Calculated properties

| Compound | Symmetry | System | Functional | Remark | Result |
|---|---|---|---|---|---|
| the Si adatom on Rh-terminated Pnma Rh2Si(100) | - | ideal cut, lowest-energy termination | PBEsol + transition-state theory with r2SCAN vibrations | the same calculation in r2SCAN missed its lab check on pure metals' adatoms | base-10 logarithm of the defect diffusion coefficient (cm²/s) across [010] at 300 °C -13.4; log₁₀ δD (surface mass transport, cm³/s, 100 °C, across [010], stoichiometric) -44.9; log₁₀ δD (surface mass transport, cm³/s, 300 °C, across [010], stoichiometric) -32.2; log₁₀ δD (surface mass transport, cm³/s, 400 °C, across [010], stoichiometric) -28.7 |
| RhSi | Pnma | Si on Rh's site paired with one Rh vacancy | PBEsol + transition-state theory with r2SCAN vibrations | the same calculation in r2SCAN missed its lab check on diffusion in compounds; a lower path may exist | log₁₀ of the defect's own diffusivity parallel to a (cm²/s, not multiplied by defect concentration) at 300 °C -26.5 |